Computed values

gaseous MnCp(CO)2(PF3), name: dicarbonyl(cyclopentadienyl)(trifluorophosphine)manganese by ωB97M-V//ωB97X-D3(BJ) -> Mn 3d contribution to the orbital from which the electron is removed in vertical ionisation 69 %, C 2p contribution to the orbital from which the electron is removed in vertical ionisation 16 %, O 2p contribution to the orbital from which the electron is removed in vertical ionisation 12 %, r_rms of the orbital vacated on vertical ionisation 1.5 Å
reaction Hf(NH2)CpCl2* → Hf(NH2)CpCl* + Cl* on Hf/N-terminated HfN(100) by harmonic transition-state theory on optB88-vdW//rev-vdW-DF2 (remark: the same calculation in rev-vdW-DF2 missed its lab check on barriers; a lower minimum than the products' lies just after the saddle) -> log10 k_b (s⁻¹ per site, unit coverages) at 300 °C 9.6
gallium aluminum phosphide (Ga3AlP4) (space group P-43m), Li dopant on an Al site (Li_Al), atomically ordered alloy by DD-RSH-CAM (remark: a charge may not be stable) -> transition level ε(0/4+) measured from the VBM 0.22 eV, transition level ε(0/4+) measured down from the CBM 2.15 eV
baddeleyite (ZrO2), Ru dopant on a Zr site (Ru_Zr), charge +1, spin 3/2, about C1 symmetry, nucleus: Zr with 7 O at 2.04 to 2.25 Å, 3.2 Å from the atom with the most spin by HSE06 (remark: hardly checked against measurements for such a metal; the isotropic part is numerically unsure by about 3 MHz; the isotropic part lacks core polarization) -> ⁹¹Zr isotropic hyperfine coupling constant -7.08 MHz
zinc-blende GaAs (space group F-43m), Ga on As's site next to a vacancy of As, charge 0, spin 1/2, about C1 symmetry, nucleus: As with 4 Ga at 2.45 to 2.47 Å, 4.21 Å from the atom with the most spin by DD-PBE0 on HSE06 geometries (remark: the isotropic part lacks core polarization) -> isotropic hyperfine coupling to arsenic-75 23.5 MHz, axial hyperfine interaction parameter b for ⁷⁵As (where A∥ = a + 2b) 8.31 MHz
gallium zinc oxide (amorphous, 5 Ga per 1 Zn), O atom (bonded to 3 Ga; 2.99 Å from the defect) (the higher in coupling of 2 such) at interstitial H (charge -1; as H on metal; nearest metals Ga at 1.6 Å, Zn at 1.9 Å, Ga at 3.0 Å, Ga at 3.2 Å and Ga at 3.2 Å) by LAK on r2SCAN geometries (remark: such values missed their lab check; a learned potential made the glass; usually not the lowest form at this charge) -> ¹⁷O quadrupole coupling C_Q (eQV_zz/h) 4.20 MHz
the gas-phase oxidative addition Ru(Me-amd)2(CO) + Si2H6 → Ru(Me-amd)2(SiH3)2(CO), Me-amd: N,N'-dimethylacetamidinate by ωB97M-V//ωB97X-D3(BJ) (remark: this method missed its lab check on activation energies) -> activation enthalpy at 298 K relative to the separated reactants on the singlet surface -24.1 kJ/mol
a single In adatom on Si(100)-(2×1), with one OH and one H on each dimer, and every OH on the same side of the row by r2SCAN+rVV10 (remark: may depend on the cell and k-mesh) -> minimum adatom–O distance in the ground-state adsorption geometry 2.55 Å, vertical distance above the outermost atom of the clean surface, at the minimum-energy site -0.57 Å, adatom spin moment magnitude (Hirshfeld) at the preferred adsorption site 0.00 μ_B